Within DFT-HSE06, RbSrAlF₆ in #156 is found to have a cell volume per atom of 15 Å³/atom. Within PBEsol+U+V (U and V by linear response), Li₄IrO₄ in #47 (element: Ir) is found to have a largest magnetic moment on any atom calculated with PBEsol+U+V of 1.01 μB.